Simulation summary

Ba₈Sb₄OH₂ [I4/mmm], neutral Ba-site vacancy (V_{Ba}) (next to 4 H), supercell size: 30 atoms
functional: HSE06
remark: doubtful: a hybrid seldom loses a moment, so this one has probably kept a false state from its start
calculated widest gap near the Fermi level: 0.899 eV
calculated gap between filled and empty levels: 0.000 eV
net spin moment of the cell: 0.000 μB
largest spin moment on one atom: 0.104 μB